{"compound": "Ga3NAsSb", "space_group": "Imm2", "system": "(010) surface, 5.9 Å film", "method": "DFT-LDA", "remark": "doubtful: the k-mesh, or the interpolation on it, may be too coarse", "density of states N(E) averaged over approximately EF ± 0.2 eV [states/eV per atom]": 0.171}
{"compound": "Sc3CP", "space_group": "Cmcm", "method": "DFT (r2SCAN)", "density of states N(E) averaged over approximately EF ± 0.2 eV [states/eV per atom]": 0.748}
{"compound": "AuSnBi (110)", "space_group": "F-43m", "system": "12.1 Å film", "method": "vdW-DF-C09", "remark": "doubtful", "density of states N(E) averaged over approximately EF ± 0.2 eV [states/eV per atom]": 0.434}
{"compound": "Mo2ReS5Te", "space_group": "Cm", "method": "rVV10", "density of states N(E) averaged over approximately EF ± 0.2 eV [states/eV per atom]": 0.429, "Voigt–Reuss–Hill shear modulus [GPa]": 26.49, "Young's modulus (Voigt–Reuss–Hill average) [GPa]": 66.82, "Voigt-Reuss-Hill Poisson ratio ν_VRH": 0.261}
{"compound": "Ta2WN3 (11-20)", "space_group": "P-6m2", "system": "7.3 Å film", "method": "r²SCAN+SOC", "density of states N(E) averaged over approximately EF ± 0.2 eV [states/eV per atom]": 0.416}
{"compound": "MgScGa (001)", "space_group": "Pnma", "system": "12.4 Å film", "method": "BEEF-vdW", "density of states N(E) averaged over approximately EF ± 0.2 eV [states/eV per atom]": 0.884}
{"compound": "Co3Zn2Ge2", "system": "(0001) slab, about 13 Å thick (on the ordered crystal's own axes), with Ag for the outermost Zn", "method": "DFT-LDA", "density of states N(E) averaged over approximately EF ± 0.2 eV [states/eV per atom]": 0.810}
{"compound": "Ti2HfMoC4", "space_group": "C2/m", "method": "DFT (PBEsol)", "density of states N(E) averaged over approximately EF ± 0.2 eV [states/eV per atom]": 0.325, "Voigt–Reuss–Hill shear modulus [GPa]": 202.4, "Young's modulus (Voigt–Reuss–Hill average) [GPa]": 490.6, "Voigt-Reuss-Hill Poisson ratio ν_VRH": 0.212, "polycrystalline longitudinal sound velocity [km/s]": 8.176, "vt (polycrystal) [km/s]": 4.942}
{"compound": "CaMg5Cu2", "space_group": "Immm", "system": "(100) surface, 10.2 Å film", "method": "DFT-LDA", "remark": "doubtful", "density of states N(E) averaged over approximately EF ± 0.2 eV [states/eV per atom]": 0.623}
{"compound": "Ti3W3Al2 (10-10)", "space_group": "R32", "system": "10.2 Å film", "method": "BEEF-vdW", "density of states N(E) averaged over approximately EF ± 0.2 eV [states/eV per atom]": 1.027}
{"compound": "Rh2PdZn3 (101)", "space_group": "P4/mmm", "system": "11.3 Å film", "method": "SOGGA", "density of states N(E) averaged over approximately EF ± 0.2 eV [states/eV per atom]": 0.572}
{"compound": "Ti4VPd3 (110)", "space_group": "P4/mmm", "system": "6.1 Å film", "method": "DFT-LDA", "remark": "doubtful: the average over energy may be far from the value at the Fermi level itself, and can even change the other way", "density of states N(E) averaged over approximately EF ± 0.2 eV [states/eV per atom]": 1.271}
{"compound": "Hf5Ru4Ni", "space_group": "P4/mmm", "system": "(101) surface, 12.5 Å film", "method": "DFT (r2SCAN)", "remark": "doubtful: the cells may differ in a second way, such as a distortion that only some of them made, so their differences needn't come from the stated change", "density of states N(E) averaged over approximately EF ± 0.2 eV [states/eV per atom]": 0.545}
{"compound": "IrCu (100)", "space_group": "C2/m", "system": "10.7 Å film", "method": "hybrid DFT (HSE06)", "density of states N(E) averaged over approximately EF ± 0.2 eV [states/eV per atom]": 0.809}
{"compound": "Mg8Bi", "space_group": "I4/mmm", "system": "(100) surface, 14.6 Å film", "method": "r²SCAN+SOC", "density of states N(E) averaged over approximately EF ± 0.2 eV [states/eV per atom]": 0.390}
{"compound": "CaPtGa2 (010)", "space_group": "Cmcm", "system": "10.1 Å film", "method": "WC", "density of states N(E) averaged over approximately EF ± 0.2 eV [states/eV per atom]": 0.483}
{"compound": "NbCo2Cu (110)", "space_group": "Fm-3m", "system": "4.1 Å film", "method": "DFT (r2SCAN)", "density of states N(E) averaged over approximately EF ± 0.2 eV [states/eV per atom]": 0.990}
{"compound": "Pb6S5", "space_group": "C2/m", "system": "(110) surface, 11.8 Å film", "method": "N12", "density of states N(E) averaged over approximately EF ± 0.2 eV [states/eV per atom]": 0.256}
{"compound": "Rh2Sn (110)", "space_group": "Pnma", "system": "6.7 Å film", "method": "DFT (r2SCAN)", "density of states N(E) averaged over approximately EF ± 0.2 eV [states/eV per atom]": 0.886}
{"compound": "Ir2PdNi (11-20)", "space_group": "R-3m", "system": "5.4 Å film", "method": "DFT (r2SCAN)", "density of states N(E) averaged over approximately EF ± 0.2 eV [states/eV per atom]": 1.624}
{"compound": "Ti2VO6 (100)", "space_group": "Pnnm", "system": "9.3 Å film", "method": "DFT (PBEsol)", "density of states N(E) averaged over approximately EF ± 0.2 eV [states/eV per atom]": 0.431, "spin polarization near EF [%]": 80.59, "maximum spin magnetic moment on a single atom [μ_B]": 0.950}
{"compound": "WOF3", "space_group": "Cmcm", "method": "r²SCAN+rVV10", "density of states N(E) averaged over approximately EF ± 0.2 eV [states/eV per atom]": 0.762}
{"compound": "Au3Cu2 (110)", "space_group": "I4/mmm", "system": "8.0 Å film", "method": "r²SCAN+D3(BJ)+SOC", "density of states N(E) averaged over approximately EF ± 0.2 eV [states/eV per atom]": 0.297}
{"compound": "TaCrAlC", "space_group": "P-6m2", "method": "DFT (r2SCAN)", "density of states N(E) averaged over approximately EF ± 0.2 eV [states/eV per atom]": 0.390, "spin polarization near EF [%]": 25.57, "maximum spin magnetic moment on a single atom [μ_B]": 1.878}